PET-OMat-S (machine-learned potential) predicts that the (100) surface of GaAl4P2As3 (Imm2) (4.0 Å film) has a γ_surf of 0.59 J/m². DFT (LDA) predicts that the (010) surface of CaBi2O4 (Fdd2) (6.0 Å film) has a γ_surf of 0.64 J/m². MACE-MPA-0 (machine-learned potential) predicts that the (10-10) surface of NiSn (P6/mmm) (10.6 Å film) has a γ_surf of 1.03 J/m². hybrid DFT (HSE06) predicts that the (110) surface of MnFe2Ni3 (Amm2) (3.7 Å film) (remark: doubtful: it includes the strain energy of another functional's geometry) has a γ_surf of 1.81 J/m². BEEF-vdW gives the (11-20) hexagonal ordered CaCuP0.5As0.5 surface (P-6m2) (8.1 Å film) a γ_surf of 0.98 J/m². PET-OMAD-S (machine-learned potential) gives the (010) surface of MgHf5N6 (C2/m) (9.5 Å film) a γ_surf of 3.15 J/m². hybrid DFT (HSE06) gives the (001) monoclinic Al4Cu2Ti3 surface (C2/m) (6.8 Å film) (remark: doubtful: it includes the strain energy of another functional's geometry) a γ_surf of 1.84 J/m². DFT (r2SCAN) predicts that the (110) orthorhombic Ni2Nb surface (Cmcm) (7.7 Å film) (remark: doubtful: it includes the strain energy of another functional's geometry) has a γ_surf of 2.34 J/m². DFT (PBEsol) gives the (100) tetragonal Pt3CaP surface (I4mm) (8.0 Å film) a γ_surf of 1.33 J/m². DFT (LDA) gives the (100) tetragonal Ca2AsH surface (P4/nmm) (8.7 Å film) (remark: doubtful: it includes the strain energy of another functional's geometry) a γ_surf of 0.78 J/m². DFT (PBEsol) gives the (100) monoclinic Ag6Pd2Pt surface (C2/m) (8.4 Å film) a γ_surf of 1.45 J/m². DFT (LDA) gives the (11-20) rhombohedral AlTi2C surface (R3m) (6.1 Å film) (remark: doubtful: it includes the strain energy of another functional's geometry) a γ_surf of 2.67 J/m². PET-OMat-S (machine-learned potential) predicts that the (001) tetragonal MnCu4Se4 surface (I-42m) (22.2 Å film) has a γ_surf of 0.52 J/m². BEEF-vdW predicts that the (100) tetragonal SnLaSe surface (P4/nmm) (4.2 Å film) (remark: doubtful: it includes the strain energy of another functional's geometry) has a γ_surf of 0.56 J/m². DFT (r2SCAN) predicts that the (10-10) hexagonal MnScGe surface (P-62m) (22.6 Å film) (remark: doubtful) has a γ_surf of 1.70 J/m². HISS+SOC gives the (010) surface of Pb5CdS6 (C2/m) (12.3 Å film) (remark: doubtful: it includes the strain energy of another functional's geometry) a γ_surf of 0.23 J/m².